Al3As3Ga2Sb2 (space group Imm2, orthorhombic), (001) in-plane biaxial strain of -1.5%; r2SCAN; calculated Eg (direct): 1.126 eV
rhombohedral Bi2Te3, ε_[1-100] = -3.6%, uniaxial; r2SCAN+D3(BJ); average transverse strain: 1.245 %